Calculated properties

crystal; symmetry; system; theory; remark; defect formation energy [eV]
Sr2Co2O5; No. 123; neutral strontium-site vacancy, 36-site supercell, all Δμ = 0 relative to the elemental phases; WC; doubtful: it includes the strain energy of another functional's geometry; 7.3
Ga2AlN3; P3m1; neutral N vacancy (site 5 of 6), 36-atom cell, from the pure elements; PBE; -; 3.6